First-principles data

| Formula | System | Theory | Result |
|---|---|---|---|
| the second transition state in the aqueous cleavage of the W-O bond of WO2(OH)-OWO2OH (a cluster model of WO3) by H3PO4 | no further explicit waters, etchant at 1 mol/L, a path on which the metal first binds the new group; at this point: W-O forms | B3LYP-D4/C-PCM | distance between the central W and the leaving O 1.920 Å; modulus of the imaginary frequency ω_i 74 cm-1; d(W–O) of the forming bond 2.785 Å; angle between the incoming and leaving groups at the reaction center 84 degrees |
| initial intermediate in aqueous-phase W–O bond breaking by HBr in the WO2(OH)–OWO2OH cluster model of WO3 | 3 further explicit waters, etchant at 1 mol/L, its parts already together, a path on which the metal first binds the new group; at this point: with the bond whole and a new group other than water on the metal | B3LYP-D4/C-PCM | distance between the central W and the leaving O 1.889 Å; W-Br bond length (entering group) 2.599 Å; angle θ between the newly formed bond and the bond to the leaving group (LG) 154 degrees |